{"compound": "Ti2Ta3V3", "space_group": "Immm", "system": "at 20 GPa", "method": "r2SCAN", "longest V bond length in the first coordination shell [Å]": 3.080, "relative change in volume ΔV/V_0 [%]": -9.377}
{"compound": "Al7Mn2", "space_group": "C2/m", "method": "PET-OMat-S (machine-learned potential)", "formation energy from the elements [eV per atom]": -0.19}
{"compound": "VRuCoPt", "space_group": "Pmmm", "method": "PBEsol", "softest optical mode frequency at q = 0 (negative if unstable) [1/cm]": 67.99}
{"compound": "TiIr2Al", "space_group": "Fm-3m", "method": "MACE-MPA-0 (machine-learned potential)", "remark": "doubtful: the cell is unstable against strain in DFT", "single-crystal elastic constant C11 [GPa]": 232.3, "single-crystal elastic constant C12 [GPa]": 268.6, "single-crystal elastic constant C44 [GPa]": 118.4}
{"compound": "Sr2MgO2I2", "space_group": "C2/m", "method": "HSE06", "theoretical band gap E_g [eV]": 4.76}
{"compound": "HfNbTaTiC4", "space_group": "P-1", "system": "-1.6% biaxial strain in the (100) plane", "method": "HSE06", "V/N [Å^3/atom]": 10.8}
{"compound": "Ti2Ag5", "space_group": "I4/mmm", "system": "-0.75% uniaxial strain along [100]", "method": "r2SCAN", "cell length c [Å]": 28.91, "D_calc [g/cm^3]": 8.770, "average distance from each atom to its closest neighbor [Å]": 2.851, "d_min(Ag–first shell) [Å]": 2.877, "longest Ag bond length in the first coordination shell [Å]": 2.940, "mean strain normal to the load axis [%]": 0.291}
{"compound": "PbZnSe2", "space_group": "P4/mmm", "method": "PBEsol", "V/N [Å^3/atom]": 23.7}
{"compound": "SrNi2Ga5", "space_group": "Immm", "method": "r2SCAN", "DOS near E_F (about ±0.2 eV) [states/eV per atom]": 0.282, "Hill-averaged shear modulus G_H [GPa]": 51.77, "isotropic Young's modulus in the Voigt–Reuss–Hill (VRH) scheme [GPa]": 127.7, "isotropic Poisson ratio (VRH)": 0.234, "longitudinal sound speed in the polycrystalline material [km/s]": 4.713, "transverse sound velocity v_t of the polycrystalline aggregate [km/s]": 2.779}
{"compound": "Hf2Pt3Cu3", "space_group": "Pmmm", "system": "pressure: 6 GPa", "method": "r2SCAN", "DOS near E_F (about ±0.2 eV) [states/eV per atom]": 0.639}
{"compound": "VNbC2", "space_group": "P-6m2", "system": "pressure: 5 GPa", "method": "PBEsol", "V/N [Å^3/atom]": 9.7}
{"compound": "AsCl3", "space_group": "R-3", "system": "pressure: 6 GPa", "method": "evGW0@r²SCAN", "theoretical band gap E_g [eV]": 5.05}
{"compound": "FeRuPt4Ni4", "space_group": "P4mm", "system": "under biaxial strain of +1.5% in the (110) plane", "method": "PBEsol", "a-axis length [Å]": 2.675, "cell length c [Å]": 18.08, "D_calc [g/cm^3]": 15.05, "average distance from each atom to its closest neighbor [Å]": 2.571, "d_min(Ru–first shell) [Å]": 2.675, "longest Ru bond length in the first coordination shell [Å]": 2.721}
{"compound": "cubic YOH", "space_group": "F-43m", "method": "PBEsol", "m_e* [mₑ]": 0.61}
{"compound": "InCoGaF6", "space_group": "C2", "method": "HSE06", "remark": "doubtful: two programs disagree under PBEsol", "theoretical band gap E_g [eV]": 4.73}
{"compound": "CH3N3O2Se", "space_group": "P-1", "system": "+0.8% biaxial strain in the (010) plane", "method": "PBEsol+D3(BJ)", "theoretical minimum vertical band gap [eV]": 3.709}
{"compound": "HfNb2CrC4", "space_group": "C2/m", "method": "r2SCAN", "DOS near E_F (about ±0.2 eV) [states/eV per atom]": 0.201, "electron spin polarization in an energy window around E_F [%]": -38.91, "maximum atom-resolved spin moment [μB]": 2.379}
{"compound": "TiRhCo2", "space_group": "P4/mmm", "method": "PBEsol+DMFT", "long-time d-shell moment in the paramagnet (maximum over sites) [μB]": 0.408, "largest instantaneous d-shell magnetic moment [μB]": 1.594, "ratio of the quasiparticle effective mass to the band mass": 1.605}
{"compound": "Ti4NiAg", "space_group": "P4/mmm", "system": "under biaxial strain of -2% in the (110) plane", "method": "r²SCAN+rVV10", "DOS near E_F (about ±0.2 eV) [states/eV per atom]": 0.607, "elastic strain energy [meV/atom]": 6.577, "mean in-plane stress (negative in compression) [GPa]": -3.751}
{"compound": "CuBiO2", "space_group": "P21/m", "method": "rev-vdW-DF2", "hole conductivity effective mass (directional harmonic mean) [mₑ]": 1.330, "Hill-averaged shear modulus G_H [GPa]": 20.97, "isotropic Young's modulus in the Voigt–Reuss–Hill (VRH) scheme [GPa]": 55.26, "isotropic Poisson ratio (VRH)": 0.318, "longitudinal sound speed in the polycrystalline material [km/s]": 3.185}
{"compound": "Co4Ag3", "space_group": "R-3m", "system": "uniaxially strained by +1.5% along [11-20]", "method": "r2SCAN", "DOS near E_F (about ±0.2 eV) [states/eV per atom]": 0.612, "electron spin polarization in an energy window around E_F [%]": -58.39, "maximum atom-resolved spin moment [μB]": 1.998, "elastic strain energy [meV/atom]": 1.418, "uniaxial stress σ (positive in tension) [GPa]": 2.204}
{"compound": "AuMnS2", "space_group": "C2/c", "method": "MACE-MPA-0 (machine-learned potential)", "softest optical mode frequency at q = 0 (negative if unstable) [1/cm]": 47.54}
{"compound": "Rb3Cs3Cd6AsP5", "space_group": "P31m", "system": "-1.5% uniaxial strain along [1-100]", "method": "HSE06", "a-axis length [Å]": 7.642, "cell length c [Å]": 11.24, "D_calc [g/cm^3]": 4.512, "average distance from each atom to its closest neighbor [Å]": 2.954, "d_min(Cs–first shell) [Å]": 3.841, "longest Cs bond length in the first coordination shell [Å]": 3.932}
{"compound": "InSeF", "space_group": "C2/m", "method": "rev-vdW-DF2", "theoretical band gap E_g [eV]": 0.83}